Calculated properties

According to r2SCAN+rVV10, one NO molecule in amorphous TiSi2O6 (at one cell's bottleneck, in a ring of 3 Ti, 4 Si and 7 O atoms, centred 1.97 Å from the nearest atom of the undisturbed glass, closest contact N to O 2.40 Å, at the transition state) (remark: a learned potential made the glass; the search can miss sites where the gas takes an electron or reacts) has a sum of the net Bader charges of the molecule's atoms of -0.02 e, a spin moment on the molecule normalized to the free-molecule value of 0.95, a bond distance within the molecule of 1.165 Å, a largest atomic displacement u_max (glass atoms only) of 0.48 Å and a glass-network distortion energy ΔE_dist of 0.36 eV.